When Al₂Ni₃Pt₃ (Pmmm) is calculated with PET-OMat-S (machine-learned potential), the enthalpy of formation is -0.62 eV per atom.
When CuMnLaGe₂ (I4̄m2) is calculated with PET-OMat-S (machine-learned potential), the enthalpy of formation is -0.51 eV per atom.
We ran GGA-PBEsol on VZn₂Ge₂ (Imm2) (remark: doubtful: the run may have ended in a false, metastable or unconverged electronic or spin state) and found that its enthalpy of formation is 0.12 eV per atom.
When CoCu5Sn6 (P-3m1) is calculated with PET-OMat-S (machine-learned potential), the enthalpy of formation is -0.02 eV per atom.
We ran PBE+D3(BJ) on AlB5P6 (Amm2) and found that its enthalpy of formation is 0.15 eV per atom.
We ran r²SCAN on Al₂Ru₃Cu (P3̄m1) (remark: doubtful: it includes the strain energy of another functional's geometry) and found that its enthalpy of formation is -0.30 eV per atom.
We ran GGA-PBE on Fe₅Ho₂SiC₂ (P4/mbm) and found that its enthalpy of formation is -0.11 eV per atom.
We ran SevenNet-0 (machine-learned potential) on AlInZn₃O₆ (R3m) and found that its enthalpy of formation is -1.85 eV per atom.